Calculated properties

Calculations on an m-ZrO$_{2}$ ($\bar{1}$01) slab in vacuum (P21/c, 8 cation layers) (3 HF adsorbed on each surface per 35 Å² cell) with r2SCAN+rVV10 (remark: not checked against measurements) yield an average bond length in cation layer 1 from the surface (averaged over both surfaces) of 2.107 Å, an average bond length in cation layer 2 from the surface (averaged over both surfaces) of 2.135 Å, an average bond length in cation layer 3 from the surface (averaged over both surfaces) of 2.140 Å and an average bond length in cation layer 4 from the surface (averaged over both surfaces) of 2.141 Å.
Calculations on a Sb atom occupying a Si lattice site (SbSi) in α-quartz silicon(IV) oxide (charge 0, spin 1/2, about C1 symmetry, nucleus: O with 2 Si at 1.62 to 1.63 Å, 3.32 Å from the atom with the most spin) with r2SCAN on HSE06 geometries yield an e²qQ/h for ¹⁷O of -5.08 MHz and a ∫(ρ↑ − ρ↓) dV over the atom's Voronoi cell of 0.022 electrons.
With r2SCAN+rVV10, we obtain for a Pca2_1 Hf$_{0.5}$Zr$_{0.5}$O$_{2}$ (001) slab in vacuum (4 cation layers) ([001] polar axis, Hf and Zr on alternating atomic planes, adsorption of 2 H$_{2}$O per face plus transfer of 1 H⁺ from the positive to the negative face in each 26 Å² cell) (remark: not checked against measurements) a mean d(M–O_3c) at the P⁻ surface of 2.10 Å, a mean Bader charge on O atoms coordinated to 3 cations on the negatively poled surface of -1.31 e, a mean d(M–O_4c) at the P⁻ surface of 2.19 Å, a mean Bader charge on O atoms coordinated to 4 cations on the negatively poled surface of -1.34 e, a ⟨d(M–OH)⟩ for OH bound to 1 cation on the P− face of 2.14 Å and a mean atoms-in-molecules (AIM) charge of OH linked to 1 cation on the negatively poled face of -0.69 e.
Calculations on HNEt2 adsorbed on Si0.5Ge0.5(100)-(2×1), with one H on each dimer atom (coverage 0.82 × 10¹⁴ cm⁻², molecular state) with r2SCAN+rVV10 (remark: one random arrangement of the alloy) yield a net Bader charge of the adsorbate of -0.01 e and an adsorption-induced change in vacuum level, ΔE$_{vac}$ of -0.34 eV.
Calculations on molybdenum at the (11$\bar{2}$3)[1$\bar{1}$00] symmetric tilt grain boundary in hcp ruthenium (replacing Ru at the most compressed boundary site, coverage of one solute atom per 0.83 nm²) with r2SCAN (remark: this method missed its lab check) yield an E$_{seg}$ vs. substitutional solute in bulk Ru (E$_{seg}$ < 0: segregation favored) of -0.04 eV.
Calculations on Al(CH$_{3}$CH(CH$_{3}$)O)(CH$_{3}$)$_{2}$(ad) dissociation to Al(CH$_{3}$)$_{2}$(ad) + CH$_{3}$CH(CH$_{3}$)O(ad) over Al$_{3}$Ti(110) (Al termination) with r2SCAN+rVV10//rev-vdW-DF2 (remark: the same calculation in rev-vdW-DF2 missed its lab check; only an estimate, as no saddle converged; a reactant or product has no intact minimum) yield a transition-state energy referenced to the vapor-phase reactant of -1.52 eV.
With PBEsol at r2SCAN's lattice, we obtain for the O–As complex ($\mathrm{O_{i}}$–$\mathrm{As_{Si}}$) in diamond cubic elemental silicon (charge state +1, Cs symmetry) a mean bond length d_O–Si from the defect O to its 2 nearest Si atoms (64-atom host supercell, 1×1×1 k-mesh) of 1.633 Å.
Calculations on a single gas-phase pair of neutral Cl and Ba atoms (lowest-energy state found, zero impact parameter, as a function of c.m. collision energy) with scalar-relativistic r2SCAN (remark: not checked against measurements) yield a minimum internuclear distance at a collision energy of 1000 eV of 0.592 Å and a minimum internuclear distance at a collision energy of 3000 eV of 0.4014 Å.
With HSE06-D3(BJ)//r2SCAN+rVV10, we obtain for the reaction O-H* + WOCl4 → O-WOCl3* + HCl on amorphous Al2O3 with 7.2 OH per nm² (1.11 nm² cell) (remark: not checked against measurements; one patch of a glass that a learned potential made; other bonds change too; the slab has a lower form) an adsorbed-product state energy with respect to the isolated reactants of -1.97 eV, a ΔE, separated reactants → separated products of -1.44 eV and a product desorption energy of 0.53 eV.
With HSE06 + transition-state theory with r2SCAN prefactors, we obtain for oxygen vacancy in amorphous In–Ga–O (In:Ga = 1:5) (180-atom supercell, sample 8) (remark: a learned potential made the glass; not checked against measurements) a log₁₀(D / cm² s⁻¹) at 100 °C for E$_{F}$ = E$_{CBM}$, including trapping at q = 0 of -21.5, a log₁₀(D / cm² s⁻¹) at 200 °C for E$_{F}$ = E$_{CBM}$, including trapping at q = 0 of -17.2, a log₁₀(D / cm² s⁻¹) at 300 °C for E$_{F}$ = E$_{CBM}$, including trapping at q = 0 of -14.4 and a log₁₀(D / cm² s⁻¹) at 400 °C for E$_{F}$ = E$_{CBM}$, including trapping at q = 0 of -12.5.
Calculations on interstitial H next to interstitial H in monoclinic HfO2 in P21/c (charge -1, spin 1/2, about Ci symmetry, nucleus: Hf with 7 O at 2.04 to 2.25 Å, 4.39 Å from the atom with the most spin, mean of 2 alike) with PBEsol on HSE06 geometries (remark: this charge is never the stable one) yield a ∫(ρ↑ − ρ↓) dV over the atom's Voronoi cell of 0.010 electrons.
Calculations on the recoil ejection of Ge(SH) from the surface of Ge(100)-(2×1), with one SH and one H on each dimer, and every SH on the same side of the row (kick along the outward normal to the group Ge(SH) as a whole, which has 3 Ge-Ge bonds to the surface and whose Ge lies 2.38 Å below the highest atom, 1.28 nm² cell at 0 K, one trajectory after a recoil of 6.926 eV) with r2SCAN molecular dynamics yield a magnetic moment enclosed by the atom-centred spheres of the Ge(SH) at a simulation time of 173.52 fs of 0.20 Bohr magnetons and a magnetic moment enclosed by the atom-centred spheres of the Ge(SH) at a simulation time of 219.72 fs of 0.26 Bohr magnetons.
Calculations on thermal ALD of NiSi2 on Si-terminated NiSi2(111) from Ni(dmap)2, then Si2H6 (doses: 10 Pa for 2 s then 100 Pa for 10 s, with 5 s purges, dmap: 1-dimethylamino-2-propoxide) with a mean-field microkinetic model on rev-vdW-DF2 (worse than guessing on published processes) (remark: this model missed its lab check; growth from the precursor alone may be false; the model has no sink for the precursor's carbon, so any that stays limits growth; saturation is unsure, as dense layers rebuild the surface; no growth of NiSi2, with solid SiO2 favoured; that may be false, as this functional puts deposition too far uphill) yield a net Ni gain per ALD cycle at a substrate temperature of 200 °C of 0.00 atoms/nm², a net Si gain per ALD cycle at a substrate temperature of 200 °C of 0.00 atoms/nm², a net Ni gain per ALD cycle at a substrate temperature of 300 °C of 0.00 atoms/nm², a net Si gain per ALD cycle at a substrate temperature of 300 °C of 0.00 atoms/nm², a net Ni gain per ALD cycle at a substrate temperature of 400 °C of 0.00 atoms/nm² and a net Si gain per ALD cycle at a substrate temperature of 400 °C of 0.00 atoms/nm².
With scalar-relativistic PBE0, we obtain for a single gas-phase pair of neutral Rh and Pd atoms (lowest-energy state found, zero impact parameter, as a function of c.m. collision energy) (remark: not checked against measurements) a minimum internuclear distance at a collision energy of 1 eV of 1.899 Å, a minimum internuclear distance at a collision energy of 3 eV of 1.797 Å, a minimum internuclear distance at a collision energy of 10 eV of 1.619 Å, a minimum internuclear distance at a collision energy of 30 eV of 1.406 Å, a minimum internuclear distance at a collision energy of 100 eV of 1.150 Å and a minimum internuclear distance at a collision energy of 300 eV of 0.919 Å.
Calculations on the etch step *GaCl + HCl(g) → *GaCl-Cl + H (on 1 N) (HCl splitting its H-Cl bond) on GaN(0001), with three Cl for every four top Ga atoms (site with one N atom initially bonded to four Ga atoms (1.93, 1.94, 1.95, 1.98 Å), 1.05 nm² surface cell) with r2SCAN+rVV10 (remark: the polar slab has an unscreened field) yield a zero-point energy contribution to the adsorption energy prior to reaction of 0.03 eV and a change in zero-point energy from the separated reactants to the product of 0.16 eV.
With r2SCAN with HSE06 band edges, we obtain for a Na atom occupying a La lattice site (NaLa) in A-type lanthanum(III) oxide (μ$_{i}$ = μ$_{i}$(pure element) for every species) (remark: not checked against measurements) a defect formation energy at mid-gap of 5.24 eV and a q minimizing the formation energy E$_{f}$(q) at E$_{F}$ = E$_{g}$/2 above the VBM of -2 e.
With scalar-relativistic r2SCAN, we obtain for a single gas-phase pair of neutral Ti and Ni atoms (state: lowest found, energy reference: free atoms) (remark: not checked against measurements) an interatomic potential energy U(r) at r = 0.5 Å of 1085.4 eV, an interatomic potential energy U(r) at r = 0.6 Å of 550.3 eV and an interatomic potential energy U(r) at r = 0.7 Å of 298.0 eV.
Calculations on W at the coincidence interface of Ru(0001) with N-terminated wurtzite AlN(000-1) (one solute atom per 0.76 nm², matched at 4:3 surface cells, rotated by 30°, AlN strained by 0.5% and 0.5%) with r2SCAN (remark: not checked against measurements; an idealized interface, with no sites tried inside the AlN) yield a fracture-surface segregation energy of a solute in Ru, from a bulk substitutional site to the Ru fracture surface, negative if bound of -0.35 eV.
With optB88-vdW//rev-vdW-DF2, we obtain for the surface reaction Al(CH$_{3}$)$_{3}$F* + TiF$_{3}$* → Al(CH$_{3}$)$_{2}$F* + Ti(CH$_{3}$)F$_{3}$* on the Al-terminated γ-TiAl(110) surface (remark: the same calculation in rev-vdW-DF2 missed its lab check; a lower minimum lies just before the saddle) an activation energy relative to the separately adsorbed reactants of 0.58 eV.
Calculations on the gas-phase dissociative electron attachment e⁻ + MoMe(CO)3 → Mo(CO)3 + CH3⁻ with ωB97M-V//ωB97X-D3(BJ) (remark: not checked against measurements) yield a thermochemical reaction threshold ΔE(0 K) of 1.71 eV.
Calculations on a P-site vacancy (VP) in cubic gallium monophosphide (charge -2, spin 1/2, about C2 symmetry, nucleus: P with 4 Ga at 2.36 to 2.58 Å, 4.01 Å from the atom with the most spin, mean of 2 alike) with HSE06 (remark: this charge is never the stable one) yield a ∫(ρ↑ − ρ↓) dV over the atom's Voronoi cell of 0.017 electrons, a s-orbital spin population in the atom's PAW sphere of 0.004 electrons, a spin-up minus spin-down p occupation in the atom's PAW sphere of 0.005 electrons and an integrated d spin density inside the atomic PAW sphere of 0.001 electrons.
With r2SCAN-D4//ωB97X-D3(BJ), we obtain for gaseous GeOI2 (name: diiodooxogermanium) (remark: this method's mean absolute error is over its lab check's limit) a vertical ionization potential of 9.64 eV.
With r2SCAN-D4//PBE0-D3(BJ), we obtain for the gas-phase reaction GeCl3(OiPr) → GeCl3(OH) + propene (remark: not checked against measurements) a H$_{TS}$ − H$_{reactants}$ at 298 K, single step of 201.6 kJ/mol.
Calculations on the reaction Mg* + 2 F* + Al(CH3)3(g) → Mg vacancy + MgF(CH3)(g) + AlF(CH3)2(g) at a top Mg atom (originally bonded to 5 F) on MgF$_{2}$ (110) (surface unit cell of 1.58 nm²) with RPBE//r2SCAN+rVV10 (remark: r2SCAN+rVV10 missed its lab check on which materials etch) yield a ΔE$_{overall}$ per atom removed of 4.24 eV.
With RPBE, we obtain for Mo_4 on clean TiC(100) (unreacted adsorbed state) (remark: the same calculation in r2SCAN+rVV10 missed its lab check) an energy of the heaped or upright form less the flat-lying form of 2.62 eV.
With CCSD(T)//ωB97X-D3(BJ), we obtain for the gas-phase dissociative ionization e⁻ + Me2NNH2 → CH3N(CH2)NH2 + H⁺ + 2 e⁻ (parent molecule: 1,1-dimethylhydrazine) a thermochemical reaction threshold ΔE(0 K) of 17.57 eV.
With r2SCAN ΔSCF on HSE06 geometries, we obtain for a Si atom (bonded to 1 H at 1.47 Å and 3 Si at 2.36 to 2.44 Å; 1.0 Å into the Si from the interface) in a stack of Si2N2O on Si(001) (remark: atoms' shifts narrowly missed their lab check; one small model of the interface; the frozen core made Si's shifts 12% too large in test molecules) a Si 2p chemical shift from the average binding energy in the bulk-like region of the elemental Si of 0.18 eV.
Calculations on Gd-substituted polar orthorhombic ZrO$_{2}$ with Gd on 12.5% of cation sites and 3.12% of the O sites vacant to compensate it (σ = 0, Zr$_{28}$Gd$_{4}$O$_{62}$ SQS (one configuration), homogeneous P reversal through P4_2/nmc) with r2SCAN+rVV10 (remark: not checked against measurements; a more distorted form of the stress-free polar phase is lower; the tetragonal structure is distorted; the reversed state isn't stable) yield an energy barrier to attain the tetragonal phase of 6.0 meV per formula unit.
Calculations on the cleavage of the Ge–Si bond by aqueous F⁻ in the GeH(SiH$_{3}$)F-SiH$_{3}$ cluster model of SiGe (3 extra explicit H2O, [etchant] = 1 M, associative pathway) with r2SCAN-D4/SMD//B3LYP-D4 (remark: this method missed its lab check; ωB97M-V's barriers for Ge and SiGe are far above those from measured etch rates) yield a Gibbs energy of activation at 25 °C taken as the largest increase from the reactants or any preceding minimum of 141.9 kJ/mol and a log10 of the reaction rate per bond in 1/s from the Eyring equation at 25 °C with 1 M etchant of -12.1.
With ωB97M-V/SMD//B3LYP-D4 with no outer waters and a literature proton hydration energy, we obtain for the aqueous-phase deprotonation [Zn(C$_{2}$H$_{7}$NO)(H$_{2}$O)$_{4}$]²⁺ → [Zn(C$_{2}$H$_{7}$NO)(OH)(H$_{2}$O)]⁺ + H⁺ + 2 H$_{2}$O (ligand, in any protonation state: ethanolamine) (remark: this method missed its lab check; the method's mean absolute error on like measurements is 4.1 log units) an acid dissociation exponent at 25 °C of 7.4 and a standard reaction Gibbs energy at 25 °C of 42.1 kJ/mol.
With HSE06 ΔSCF, we obtain for the mean line of the regular As atoms inside the In0.5Ga0.5As in a stack of Al2O3 on cation-terminated In0.5Ga0.5As(001) (remark: one small model of the interface; the alloy is an ordered stand-in) a ΔE$_{B}$(As 3d) relative to AsH$_{3}$(g) (solid from E$_{VBM}$ of In$_{0.5}$Ga$_{0.5}$As, gas from E$_{vac}$) of -8.45 eV.
Calculations on the gas-phase reaction WCl4(NH2)2 → WCl4(NH2) + NH2 with ωB97M(2)//PBE0-D3(BJ) (remark: not checked against measurements) yield a bond dissociation enthalpy at 298 K of 220.1 kJ/mol.